Computed values

Calculations on CsTaMoSe2S2 in Pmm2 with r2SCAN+rVV10 yield a volume per atom of 25.0 Å^3/atom.

With r2SCAN+rVV10, we obtain for UB2O6 in C2/c, no. 15 a bulk modulus B of 54 GPa.

Calculations on AlLiGeSiN4 in Pc, no. 7 with r²SCAN yield a volume per atom of 10.2 Å^3/atom.

Calculations on Ru5Rh7 in P3m1 with r²SCAN yield a crystallographic density Dx of 12.44 g cm⁻³, an energy above the convex hull of competing phases of 8 meV per atom, an atomisation energy per atom of 5.80 eV/atom and a total density of states (TDOS) at EF of 1.08 per eV per atom.

With r²SCAN, we obtain for Sc2Mn3Co intermetallic in C2/m, no. 12 a crystallographic density Dx of 5.61 g cm⁻³, an energy above the convex hull of competing phases of 26 meV per atom, an atomisation energy per atom of 3.91 eV/atom and a total density of states (TDOS) at EF of 0.75 per eV per atom.

With r²SCAN, we obtain for HfNbGe (hafnium niobium germanide) in P6_3/mmc, no. 194 a net spin moment of 0.00 Bohr magnetons per atom.

With r2SCAN+rVV10, we obtain for TaW17TcS35 (tantalum tungsten technetium sulfide) in Cm, no. 8 a volume per atom of 18.0 Å^3/atom.

With r²SCAN, we obtain for CdSr3B8S16 in P2, no. 3 a shear modulus G of 27 GPa and a Young's modulus of elasticity of 69 GPa.